crystal	case	functional	remark	result
amorphous indium gallium zinc oxide with an atomic ratio of In:Ga:Zn = 1:3:6	Zn atom (bonded to 4 O; 2.06 Å from the defect) at an O vacancy holding two H (charge +2; as one H on metal and a hydroxyl; the missing O was bonded to 1 Ga and 3 Zn; nearest metals Ga at 1.6 Å, Zn at 2.1 Å, Zn at 2.1 Å, Zn at 2.6 Å and In at 3.4 Å)	HSE06 on r²SCAN geometries	such values missed their lab check; a learned potential made the glass	C_Q (e²qQ/h) of ⁶⁷Zn -20.5 MHz
gallium zinc oxide (amorphous, 1 Ga per 5 Zn)	Zn atom (bonded to 4 O; 3.97 Å from the defect) at interstitial H (charge +1; as a hydroxyl; nearest metals Zn at 2.4 Å, Ga at 2.5 Å, Zn at 2.6 Å, Zn at 2.6 Å and Zn at 2.8 Å)	HSE06 on r²SCAN geometries	such values missed their lab check; a learned potential made the glass; includes a lasting rearrangement of the glass	C_Q (e²qQ/h) of ⁶⁷Zn 27.8 MHz
indium zinc oxide (amorphous, 1 In per 2 Zn)	Zn atom (bonded to 4 O at 1.96 to 2.02 Å), defect-free, quenched sample 6	HSE06 on r²SCAN geometries	such values missed their lab check; a learned potential made the glass	C_Q (e²qQ/h) of ⁶⁷Zn 27.8 MHz
gallium zinc oxide (amorphous, 1 Ga per 2 Zn)	Zn atom (bonded to 4 O at 1.88 to 2.11 Å), defect-free, quenched sample 4	HSE06 on r²SCAN geometries	such values missed their lab check; a learned potential made the glass	C_Q (e²qQ/h) of ⁶⁷Zn -26.9 MHz
amorphous Ga-Zn oxide (Ga:Zn = 1:1)	Zn atom (neighbours O at 1.92, 2.09 and 2.11 Å; H at 1.71 Å; nearest metal Zn at 2.72 Å; 1.71 Å from the defect) at an O vacancy holding two H (charge 0; as two H on metals; the missing O was bonded to 1 Ga and 2 Zn; nearest metals Ga at 1.8 Å, Zn at 2.0 Å, Zn at 2.1 Å, Zn at 2.8 Å and Zn at 3.7 Å)	LAK on r²SCAN geometries	such values missed their lab check; a learned potential made the glass; the sign means little, as η is near 1	C_Q (e²qQ/h) of ⁶⁷Zn -18.6 MHz; η_Q 0.92
indium zinc oxide (amorphous, 1 In per 5 Zn)	Zn atom (bonded to 4 O; 2.68 Å from the defect) at interstitial H (charge -1; as a hydroxyl; nearest metals Zn at 2.4 Å, Zn at 2.6 Å, Zn at 2.7 Å, Zn at 2.9 Å and Zn at 3.0 Å)	HSE06 on r²SCAN geometries	such values missed their lab check; a learned potential made the glass; it may ionize in a larger cell; metals trap two of the electrons, and in HSE06 such forms are almost never as stable as charge +1	C_Q (e²qQ/h) of ⁶⁷Zn 20.3 MHz
amorphous In-Zn oxide (In:Zn = 1:3)	Zn atom (bonded to 4 O; 2.79 Å from the defect) at interstitial H (charge +1; as a hydroxyl; nearest metals Zn at 2.2 Å, Zn at 2.5 Å, In at 2.7 Å, In at 2.8 Å and Zn at 2.8 Å)	LAK on r²SCAN geometries	such values missed their lab check; a learned potential made the glass	C_Q (e²qQ/h) of ⁶⁷Zn -16.4 MHz
amorphous indium gallium zinc oxide with an atomic ratio of In:Ga:Zn = 2:1:3	Zn atom (bonded to 4 O; 3.62 Å from the defect) at an O vacancy holding one H (charge -1; as H on metal; the missing O was bonded to 2 In and 2 Zn; nearest metals Zn at 1.8 Å, Zn at 1.9 Å, In at 2.4 Å, In at 3.1 Å and Zn at 3.5 Å)	HSE06 on r²SCAN geometries	such values missed their lab check; a learned potential made the glass; the structure isn't a minimum in HSE06; it may ionize in a larger cell; metals trap two of the electrons, and in HSE06 such forms are almost never as stable as charge +1	C_Q (e²qQ/h) of ⁶⁷Zn 20.4 MHz